DFT (r2SCAN) predicts that FeMnTlS₃ (C222₁) has a theoretical Eg (direct) of 0.88 eV.

DFT (PBE) gives Cr₂RbCl₅ (P4/mmm) a ΔHf of -1.26 eV atom⁻¹.

DFT (r2SCAN) gives CuBa₄O₅ (Cmcm) a mass density of 5.94 g cm⁻³, a formation energy ΔEcp relative to the most competing phases of 17 meV/atom and an energy of cohesion of 5.03 eV atom⁻¹.

r2SCAN+rVV10 gives Ag5InSe4 (P21) a mean atomic volume of 22.7 Å^3/atom.

DFT (r2SCAN) predicts that AuPO4 (C2/c) has a mass density of 5.70 g cm⁻³, a formation energy ΔEcp relative to the most competing phases of -123 meV/atom and an energy of cohesion of 4.46 eV atom⁻¹.

DFT (r2SCAN) predicts that CuMnSb₂ (P3̄m1) has a mean atomic volume of 20.2 Å^3/atom.

PBEsol+U+V (U and V by linear response) gives MoCrO₃ (R3̄) (element: Mo) a maximum local magnetic moment (PBEsol+U+V) of 2.49 μ_B.

DFT (r2SCAN) gives InP3O9 (Cc) a ΔHf of -2.27 eV atom⁻¹.